DFT results

## single layer Ge₂SSe of SnS type (upper: Ge and S, lower: Ge and Se), polar distortion turned 90° onto the zigzag axis, polar-phase cell
r²SCAN results
remark: not checked against measurements; the gap closes away from the polar form, so it's sensitive to the k-mesh
energy relative to the polar phase: 866.62 meV per 4-atom cell

## an SnS-type monolayer of SnS, at -2% biaxial strain, in a form that is relaxed from a start with the two planes slid opposite ways, and the metals close together between the chalcogens, on the polar form's lattice
GGA-PBEsol results
remark: not checked against measurements; the gap closes, so it's sensitive to the k-mesh; it has no polar well
energy relative to the polar phase: 472.43 meV per 4-atom cell

## single layer Sn₂SeTe of SnS type (upper: Sn and Se, lower: Sn and Te), with the off-centring along the diagonal, lattice relaxed independently
r2SCAN+rVV10 results
remark: not checked against measurements
energy relative to the polar phase: 20.23 meV per 4-atom cell

## SnS-type single-layer SnGeSSe (top sublayer Ge + Se, bottom sublayer Sn + S), in a form with the cell's two metals shifted opposite ways, on the polar form's lattice
r²SCAN results
remark: not checked against measurements
energy relative to the polar phase: 167.04 meV per 4-atom cell

## SnS-type single-layer PbSnSSe (top sublayer Sn + Se, bottom sublayer Pb + S), paraelectric phase, on the ferroelectric lattice
GGA-PBEsol results
remark: not checked against measurements; it has no polar well
energy relative to the polar phase: 0.01 meV per 4-atom cell

## SnS-type single-layer SnGeSeTe (top sublayer Ge + Te, bottom sublayer Sn + Se), polar distortion turned 90° onto the zigzag axis, polar-phase cell
r2SCAN+rVV10 results
remark: not checked against measurements
energy relative to the polar phase: 85.46 meV per 4-atom cell

## SnS-type single-layer SnSiSSe (top sublayer Si + S, bottom sublayer Sn + Se), undistorted form, lattice and atoms fully relaxed
GGA-PBEsol results
remark: not checked against measurements; the gap closes away from the polar form, so it's sensitive to the k-mesh
energy relative to the polar phase: 267.36 meV per 4-atom cell

## monolayer SnSe in the SnS structure, at +1% biaxial strain, in a form that is relaxed from a start with the two planes slid opposite ways, and the metals close together between the chalcogens, on the polar form's lattice
r2SCAN+rVV10 results
remark: not checked against measurements
energy relative to the polar phase: 212.13 meV per 4-atom cell